Computed values

Compound	Space group	System	Theory	Result
monoclinic CsRbI₂O₆	Pm, no. 6	-	DD-RSH-CAM	lowest photon energy hν with α ≥ 10 μm⁻¹ 6.381 eV; spectral reflectance at 589 nm 7.540 %; refractive index at 589 nm 1.757; k at 589 nm 0.000; refractive index at 193 nm 2.288; k at 193 nm 0.170
monoclinic Co₃CuAl₄	P2/m, no. 10	[001] axis strained uniaxially by +2.4%	mBEEF	density of states within about 0.2 eV of the Fermi energy 0.474 states/eV per atom; E_strained − E_unstrained 5.137 meV per atom; uniaxial stress (+ tensile, − compressive) 5.967 GPa